DFT results

Calculations on the removal of one surface atom as Ge(g) on initially bare Ge(100), with buckled dimers (p(2×2)), after adsorbing 6.3 S per nm² (1.28 nm² cell) with r2SCAN+rVV10 (remark: not checked against measurements; a rebuilt layer, which a real surface needn't reach; an upper bound) yield a lowest removal energy found among the sites, with any ligands supplied by the surface of 4.90 eV. Calculations on the removal of one surface atom as AlBr3(g) on slab of AlN(0001) passivated with NH2 on ¾ of its uppermost Al atoms and NH3 on the remaining ¼, after one-for-one replacement of NH2 by Br to a coverage of 9.0 Br/nm² (lateral cell area of 1.00 nm²) with HSE06//r2SCAN+rVV10 (remark: not checked against measurements; a rebuilt layer, which a real surface needn't reach; an upper bound; the polar slab has an unscreened field) yield a lowest removal energy found among the sites, with any ligands supplied by the surface of 0.65 eV. Calculations on the removal of one surface atom as SiH4(g) on 4H-SiC(000-1) surface with every top C atom bearing one H, once 12.2 H/nm² have been adsorbed (lateral cell area of 0.98 nm²) with rev-vdW-DF2//r2SCAN+rVV10 (remark: not checked against measurements; a rebuilt layer, which a real surface needn't reach; an upper bound; on the hexagonally stacked one of this polytype's two terraces) yield a lowest removal energy found among the sites, with any ligands supplied by the surface of 3.86 eV. Calculations on the removal of one surface atom as SrCl2(g) on TiO2-terminated (001) surface of tetragonal SrTiO3, bare before adsorbing 9.9 HCl per nm² (lateral cell area of 1.21 nm²) with rev-vdW-DF2//r2SCAN+rVV10 (remark: not checked against measurements; a rebuilt layer, which a real surface needn't reach; an upper bound) yield a lowest removal energy found among the sites, with any ligands supplied by the surface of 3.58 eV. With r2SCAN+rVV10, we obtain for the removal of one surface atom as TiCl4(g) on hydroxylated anatase TiO2(001), with 4.7 terminal OH per nm², after replacing 4.7 OH per nm² by Cl (lateral cell area of 1.28 nm²) (remark: not checked against measurements; an upper bound) a lowest removal energy found among the sites, with any ligands supplied by the surface of 6.17 eV. Calculations on the removal of one surface atom as NH3(g) on GaN(0001) with 75% of the surface Ga atoms terminated by NH2 and 25% by NH3, after adsorption of 3.8 HF/nm² (lateral cell area of 1.05 nm²) with r2SCAN+rVV10 (remark: not checked against measurements; an upper bound; the polar slab has an unscreened field) yield a lowest removal energy found among the sites, with any ligands supplied by the surface of 0.29 eV.